DFT results

Formula  Space group  Case  Theory  Result  measured
Y5ZnSe4  I4/m  -  Meep, on r²SCAN  WGP extinction ratio at 365 nm 9.8 dB; transmission of the wire grid at 365 nm 65 %  -
(111)-oriented L21 MnCo2As surface  -  -  r²SCAN  surface energy per unit area 1.80 J m-2  -
Y4N3  R-3m  -  r²SCAN  heat of formation -1.66 eV per atom  -
FeGeO3F  Amm2  temperature: 300, grain: 20  r²SCAN+U  four-phonon contribution to the total scattering rate of heat-carrying phonons at room temperature (BTE, r2SCAN+U) 11.4 %; Λ_50 (r2SCAN+U phonon BTE, 300 K) 15.7 nm  -
Mg3Zn9As8  I212121  -  r²SCAN+rVV10  total magnetic moment per atom 0.00 Bohr magnetons per atom  -
MgSiN2 (magnesium silicon nitride)  Pna21  temperature: 300  Boltzmann equation in PET-MAD, on a structure that the potential relaxed and DFT didn't  direction-averaged lattice thermal conductivity at room temperature from the phonon BTE with a machine-learning interatomic potential 50.09 W/m·K; highest principal lattice thermal conductivity at room temperature from the Peierls–Boltzmann equation with a machine-learned force field 51.66 W/m·K; lattice thermal conductivity along the least conductive direction at room temperature (BTE, machine-learned potential) 47.51 W/m·K; MLIP-based Boltzmann-transport lattice thermal conductivity anisotropy (highest/lowest direction) at room temperature 1.09; isotopically pure mean κ_L at room temperature (MLIP, BTE) 52.27 W/m·K; average phonon broadening relative to mode frequency at room temperature from the BTE with a machine-learning force field 0.45 %  -
AlP (aluminum phosphide)  P63mc  -  r²SCAN+rVV10  total magnetic moment per atom 0.00 Bohr magnetons per atom  -
(11-1)-oriented C5H8ON2F4 surface  C2/c  -  r²SCAN+rVV10  surface energy per unit area 0.15 J m-2  -
GeO2 (germanium dioxide)  P-31m  -  HSE06  heat of formation -1.57 eV per atom  GeO2 (phase not stated): formation enthalpy -580 kJ/mol (298 K)
SrCdSn2O6  R-3  -  HSE06  total magnetic moment per atom 0.00 Bohr magnetons per atom  -
Li3LaI6  C2/m  wavelength: 193  HSE06  HSE06 refractive index at 193 nm 2.49; birefringence at 193 nm from the HSE06 band structure 0.137  -
Cs4Te3S3  P21  (10-3) surface  r²SCAN+rVV10  surface energy per unit area 0.31 J m-2  -